We ran r2SCAN on the neutral germanium vacancy in orthorhombic ordered TiSi₀.₇₅Ge₀.₂₅ in #69 (supercell size: 32 atoms) and found that its mean outward shift of the defect site's first shell of neighbours is -0.049 Å and its largest shift of a host atom is 0.087 Å. When rhombohedral InGaAl₂O₆ in #146 is calculated with RPBE, the volume is 10.4 Å³/atom. We ran PBE on orthorhombic Sr₂Bi₂O₄BrCl in #38 and found that its hole mass (harmonic mean over directions) is 2.857 m_e, its highest zone-centre vibration of the computed cell is 535.5 cm⁻¹ and its energy of mixing from SrBiO2Br and SrBiO2Cl in the Cmcm structure is 1.722 meV/atom. When Ni substituting for Cu in CuIrAl in Pmmm (1 in 8) is calculated with PBEsol, the lattice constant a is 2.776 Å, the lattice constant b is 4.102 Å, the lattice constant c is 4.213 Å, the mean distance from the doped site to its 10 nearest neighbours is 2.686 Å and the change in volume per atom is -0.387 %. When the (10-10) surface of wurtzite GaN in P63mc (8.3 Å film) is calculated with PBEsol, the surface energy is 1.75 J/m2. When the (010) surface plane of monoclinic ordered GeS₀.₅Te₀.₅ in #8 (thickness t = 4.0 Å) is calculated with PBEsol, the electron affinity is 4.01 eV. We ran PBE+rVV10L on the (010) surface plane of MnP-type PtSi (thickness t = 5.4 Å) and found that its work function is 4.87 eV. In the lab, PtSi (Pnma) shows a work function of 4.97 eV. We ran PBE0@PBE on the (112̄0) surface plane of wurtzite AlP (thickness t = 15.5 Å) and found that its electron affinity is 3.22 eV. We ran PBE on the (112̄0) surface plane of trigonal AuNiPdSn in #156 (thickness t = 4.0 Å) and found that its density of states within about 0.2 eV of the Fermi level is 0.676 states/eV per atom. We ran LDA on the (112̄0) surface plane of trigonal ordered Ga₀.₇₅Al₀.₂₅N in #156 (thickness t = 6.3 Å) and found that its computed band gap is 2.03 eV. Measurements on Ga0.75Al0.25N (alloy) find an optical gap of 4.2 eV (film, nanostructure, 10 K, approximate absorption edge, waveguide layer in GaN quantum dot heterostructure, photoluminescence excitation). We ran PBEsol on the (112̄0) surface plane of trigonal Ga₂AlSb₃ in #156 (thickness t = 8.8 Å) and found that its ionization energy is 4.58 eV. When a sheet of rhombohedral CdCl₂ in #166 (2-layer-thick film) is calculated with PBE+D3(BJ), the cleavage energy is 0.20 J/m2.